solution-phase reaction H₃PO₄ + Si(OH)₃(OGe(OH)₃) = P(O)(OH)₂(OGe(OH)₃) + Si(OH)₄ (forward direction, solvent: water), un-ionized molecules at 1 M in pure water, without explicit solvation by ωB97M-V/SMD//B3LYP-D4 (remark: checked against only a few measurements) → Gibbs energy of reaction at 25 °C 1.6 kJ/mol, electronic energy of reaction 1.8 kJ/mol
aqueous-phase reaction between HF and Ti(NH₂)₃(NHTi(NH₂)₃) producing TiF(NH₂)₃ and Ti(NH₂)₄, un-ionized molecules at 1 M in pure water, without explicit solvation by DLPNO-CCSD(T)/CBS//B3LYP-D4 plus ωB97M-V/SMD solvation (remark: checked against only a few measurements; the continuum hydrates HF too weakly) → Gibbs energy of reaction at 25 °C -54.6 kJ/mol
the aqueous reaction HF + [SiF3(OB(OH)3)]⁻ → SiF4 + [B(OH)4]⁻, undissociated molecules at 1 mol/L in pure water, no explicit solvent by r2SCAN-D4/SMD//B3LYP-D4 (remark: ωB97M-V favors borates' fluorination far too much, to judge by measurements; the continuum hydrates HF too weakly; continuum solvation is poor at so high a charge) → Gibbs energy of reaction at 25 °C 12.0 kJ/mol
the aqueous reaction HF + SiF3(OSiF3) → SiF4 + SiF3(OH), undissociated molecules at 1 mol/L in pure water, no explicit solvent by ωB97M-V/C-PCM//B3LYP-D4 (remark: checked against only a few measurements) → Gibbs energy of reaction at 25 °C -23.8 kJ/mol
aqueous reaction CH3COOH + In(OH)2(PH2)(H2O) → In(OH)2(OC(O)(CH3))(H2O) + PH3, un-ionized molecules at 1 M in pure water, without explicit solvation by r2SCAN-D4/SMD//B3LYP-D4 (remark: checked against only a few measurements) → Gibbs energy of reaction at 25 °C -0.7 kJ/mol
HF + Si(OH)₃(SiH₂OH) reaction yielding SiH₂F(OH) + SiH(OH)₃ in water, un-ionized molecules at 1 M in pure water, without explicit solvation by LC-ωPBE-D3(BJ)/SMD//B3LYP-D4 (remark: checked against only a few measurements; the continuum hydrates HF too weakly) → Gibbs energy of reaction at 25 °C -152.6 kJ/mol
aqueous-phase reaction between HCl and Ge(OH)₃(NHGe(OH)₃) producing Ge(OH)₃(NH₂) and GeCl(OH)₃, un-ionized molecules at 1 M in pure water, without explicit solvation by DLPNO-CCSD(T)/CBS//B3LYP-D4 plus ωB97M-V/SMD solvation (remark: checked against only a few measurements) → Gibbs energy of reaction at 25 °C -45.7 kJ/mol
Br₂ + InCl₂(NH₂)(H₂O) reaction yielding NH₂Br + InBrCl₂(H₂O) in water, un-ionized molecules at 1 M in pure water, without explicit solvation by DLPNO-CCSD(T)/CBS//B3LYP-D4 plus ωB97M-V/SMD solvation (remark: checked against only a few measurements) → Gibbs energy of reaction at 25 °C -2.0 kJ/mol